ZrSi3C2Ge2 (R3m) by LAK (remark: doubtful) -> density of states within about 0.2 eV of the Fermi level 0.321 states/eV per atom